Calculations on Cd₄S₂SeTe (Amm2, no. 38) with GGA-PBEsol (remark: doubtful: the gap is so narrow that the bands may be inverted) yield a hole conductivity effective mass (directional harmonic mean) of 0.157 m_0. With r²SCAN, we obtain for a neutral Ge vacancy in Nb6PtGe (Pm-3) (32-atom cell) a density of states N(E) averaged over approximately E_F ± 0.4 eV of 1.051 states/eV per atom. Calculations on a neutral Si vacancy defect (next to 1 C) in GeSi₆C (Amm2, no. 38) (64-atom host supercell, chemical potentials taken from the elemental phases) with GGA-PBEsol yield a formation energy E_f of 1.60 eV. With GGA-PBEsol, we obtain for the (001) facet of CuSnSbSe₃ (P2₁/m, no. 11) (8.7-Å-thick slab) an E_vac − E_CBM of 4.11 eV. Calculations on the (100) surface of Mg2ScZn (I4/mmm) (11.3 Å film) with r2SCAN+D3(BJ) (remark: doubtful: it includes the strain energy of another functional's geometry) yield a surface energy γ of 1.35 J/m^2. Calculations on a Re-for-Si substitution in Mn5Si3-type Y₅Si₃ (on 1 of 12 sublattice sites) with r2SCAN+SOC (remark: doubtful: it includes the strain energy of another functional's geometry) yield a substitution energy of 2.99 eV. Calculations on a free-standing 2D crystal of vanadium selenide VSe₅ (Cmcm, no. 63) (thickness 1 layer) with rVV10 yield a DOS spin polarization near E_F of 24.69 % and a maximum local spin moment of 1.108 μB. Calculations on the (10-10) facet of yttrium palladium gallium germanide Y₃Pd₂Ga₃Ge (P-62m, no. 189) (6.4-Å-thick slab) with SCAN+rVV10 yield an electron work function of 3.35 eV.